Computed values

| Formula | Space group | System | Method | Remark | Result |
|---|---|---|---|---|---|
| 4H-SiC | P63mc | Zn on Si's site, 4H polytype, charge -1, spin 1/2, on the hexagonal site of Si, about Cs symmetry, nucleus: C with 3 Si at 1.82 to 1.83 Å and 1 Zn at 2.00 Å, 3.35 Å from the atom with the most spin, mean of 2 alike | r²SCAN on HSE06 geometries | in a test radical the isotropic part was over 25% off the all-electron value | A_iso(¹³C) 10.4 MHz; dipolar part of the ¹³C hyperfine interaction, (A∥ − A_iso)/2 7.37 MHz |
| missing O atom near the interface of amorphous HfO2 with amorphous InGa3Zn2O8 | - | 0.7 Å into the amorphous InGa3Zn2O8 from interface 1, total charge +2, reaction: H in the O vacancy + H on a nearby anion → the vacancy + H2 | r2SCAN meta-GGA | one path at one site in one model; the H2 is bound to the site; the reactants have a lower arrangement; not checked against measurements | forward activation energy 1.03 eV |
| gas-phase dissociative electron attachment e⁻ + ZnH(tBu) → ZnH + tBu⁻ | - | - | r²SCAN-D4//ωB97X-D3(BJ) | not checked against measurements | Eth (thermochemical, 0 K) 2.49 eV |
| interstitial O in amorphous In-Ga-Zn oxide (In:Ga:Zn = 1:2:1) | - | at a site where it rests at charge 0 as a peroxide ion, with O bonded to Ga at 1.89 Å, Zn at 2.09 Å, and O bonded to Zn at 2.03 Å, In at 2.16 Å, Fermi level at the conduction band minimum, against ½O2 | r2SCAN meta-GGA | a learned potential made the glass; not checked against measurements, and a related check on crystals missed; one site in one model | E_form, charge state 0 0.70 eV; E_form, charge state -2 -1.28 eV |
| tetragonal (P42/nmc) Hf0.5Zr0.5O2 with Er on 12.5% of the cation sites and compensating vacancies on 3.12% of the O sites | - | stress-free, one quasi-random Hf14Zr14Er4O62 cell | r²SCAN+rVV10 | - | average AIM (Bader) charge of Er 2.23 e; average AIM (Bader) charge of Hf 2.73 e; average AIM (Bader) charge of Zr 2.69 e; average AIM (Bader) charge of O -1.37 e |
| first transition state in the aqueous cleavage of the Si-C bond of Si(OH)3-CH2CH2SiH3 (a cluster model of SiC or SiCO) by F⁻ | - | 3 further explicit waters, etchant at 1 mol/L, associative path; at this point: Si-F forms | B3LYP-D4/C-PCM | - | length of the Si–C bond to the leaving group 1.866 Å; imag. freq. (abs. value) 164 cm⁻¹; d(Si–F) of the forming bond 2.268 Å; entering group–reaction centre–leaving group angle 85 ° |
| alpha-cristobalite SiO2 (101) surface, single silanol coverage 4.9 /nm² | - | reaction O-AlEt2* + H2O + H2O → O-AlEt(OH)* + C2H6 + H2O (co-reactant's ligand exchange; following O-H* + AlEt3 → O-AlEt2* + C2H6; the grafted Al is bonded to one O and one OH of the surface), cell cross-section 1.63 nm² parallel to the surface | transition-state theory on rev-vdW-DF2//r²SCAN+rVV10 | r2SCAN+rVV10 missed its lab check on barriers | log10 k_ads→TS (k in s⁻¹) at 100 °C 4.6; log10 k_ads→TS (k in s⁻¹) at 200 °C 6.1; log10 k_ads→TS (k in s⁻¹) at 300 °C 7.1; log10 k_ads→TS (k in s⁻¹) at 400 °C 7.8 |
| rock salt GaN with Zr on 18.8% of the cation sites and compensating vacancies on 6.25% of the cation sites | - | stress-free, one quasi-random Ga36Zr9N48 cell | r²SCAN+rVV10 | - | average AIM (Bader) charge of Ga 1.71 e; average AIM (Bader) charge of Zr 2.40 e; average AIM (Bader) charge of N -1.73 e |